Calculated properties

crystal & symmetry & case & theory & result \\
\hline
CrAu$_{8}$ & I4/mmm & - & MS-PBEl & density of states N(E) averaged over approximately E$_{F}$ ± 0.4 eV 0.359 states/eV per atom; spin polarization near E$_{F}$ 7.71 %; maximum site-projected spin moment 3.829 μ_B \\
LaAg5 & F-43m & - & HISS & density of states N(E) averaged over approximately E$_{F}$ ± 0.4 eV 0.421 states/eV per atom \\
Cu4O3 & I41/amd & Ge substituting for O (site 2 of 2), 16.7% Ge & r2SCAN+D3(BJ) & density of states N(E) averaged over approximately E$_{F}$ ± 0.4 eV 0.278 states/eV per atom; spin polarization near E$_{F}$ -29.05 %; net spin magnetisation per cell 1.459 μ_B; maximum site-projected spin moment 0.505 μ_B \\
NbPd$_{5}$Zn & P4/mmm & - & v2-sregTM & density of states N(E) averaged over approximately E$_{F}$ ± 0.4 eV 0.266 states/eV per atom \\